First-principles data

formula; case; theory; remark; ΔE_pot(t = 10.4 fs) [eV]; ΔE_pot(t = 22.91 fs) [eV]; ΔE_pot(t = 37.71 fs) [eV]; ΔE_pot(t = 51.62 fs) [eV]; ΔE_pot(t = 71.27 fs) [eV]
initially bare cubic TaN(100), then modified (added Cl: 2.6 per nm²); recoil ejection of Cl from the surface, outermost Cl atom with 1 Cl-Ta bond to the surface, 4.657 eV recoil along the outward surface normal, 0.77 nm² cell, 0 K, single trajectory; r2SCAN molecular dynamics; the fragment may still share charge with the slab where its flight was stopped; 0.75; 1.82; 2.61; 3.05; 3.34